Computed values

## InMg14LiSeS15 (Amm2)
the study of doping limits (r2SCAN, against HSE06's band edges) results
n-type doping limit (E_CBM − EF): 1.00 eV
p-type doping limit relative to the valence band maximum: 1.09 eV
minimum of the electron and hole doping limits: 1.00 eV

## Nd4Si4O5N6 (P2_13)
r2SCAN results
remark: with most of the surface rearranged
surface energy weighted by Wulff facet area fractions: 1.66 J/m²
particle flatness (Wulff model): 1
elongation of the Wulff shape: 1
equilibrium crystal shape (ECS) sphericity Ψ: 0.94
ΔEf (5 nm particle): -2.164 eV atom⁻¹